Simulation summary

| compound | case | method | remark | 0/-1 CTL referenced to the VBM of amorphous SiO₂ [eV] | trap level (0/-1) below EC of a-SiO₂ [eV] |
|---|---|---|---|---|---|
| B_Si defect near the polar-face SiO₂/4H-SiC interface | 1.5 Å into the amorphous SiO2 from interface 2, the C face, (000-1), of 4H-SiC against SiO2, at a site bonded to 1 C + 3 O | hybrid DFT (HSE06) | one site in one model; this method missed its lab check | 3.41 | 4.06 |